bilayer of a-HfO₂ on top of a-SiO₂, O atom (bonded to 2 Si at 1.67 to 1.68 Å and 1 Hf at 2.38 Å; 2.6 Å from the defect's centre; 1.5 Å into the amorphous SiO2 from the interface) at interstitial H (charge -1; 1.8 Å into the amorphous SiO2 from the interface) in a stack by PBEsol ΔSCF on HSE06 geometries (remark: atoms' shifts narrowly missed their lab check; one small model of the interface; includes this model's interface dipole) => O 1s core-level shift with respect to the mean binding energy in the interior of a-HfO₂ without the defect 1.51 eV, oxygen 1s chemical shift excluding final-state screening, referred to the average photoemission line inside the amorphous HfO₂ film without the defect 0.44 eV, core-hole screening part of the oxygen 1s XPS peak shift from the mean position inside the defect-free amorphous HfO₂ layer 1.07 eV
hydroxylated hexagonal La2O3(0001), with 10.0 OH per nm², surface O atom (bonded to 5 La; 3.3 Å below the adsorbate-free surface's top heavy atom; one of 2 alike) beside reacted H2S (split into SH (on La) and H (on O)), coverage 0.83 per nm² by r2SCAN ΔSCF on r2SCAN+rVV10 geometries (remark: its lab check passed, but had no case like this; one of several forms of this termination; the surface is metastable, as it has a lower form; the substrate's O line converged slowly; other products may be lower; a little less sure, as it converged slowly) => ΔEB(O 1s) relative to the substrate line -0.21 eV, screening component of the substrate-referenced oxygen 1s binding-energy shift -0.11 eV